Calculations on the reaction La-O + HBr → La-Br + H-O of one molecule with one La-O bond in La₂O₃ in the amorphous state (representative La–O bond of 2.46 Å, attacked La 7-coordinated by O, leaving O bonded to 4 La at 104°, 106° and 135° to the bond, pristine glass before the molecule arrives) with r2SCAN+rVV10 (remark: a learned potential made the glass) yield a Bader atomic charge Q of the attacked lanthanum centre of 2.08 e and a q_Bader(leaving O) of -1.40 e.